{"formula": "Ta3Fe3Ni3AlGa2", "sg": "Imm2", "xc": "PBEsol", "energy of mixing from TaFeNiAl and TaFeNiGa in the F-43m structure [meV/atom]": -0.385, "Poisson's ratio (Hill average)": 0.375, "longitudinal speed of sound in a polycrystal [km/s]": 4.997, "transverse speed of sound in a polycrystal [km/s]": 2.235, "elastic Debye temperature [K]": 320.4}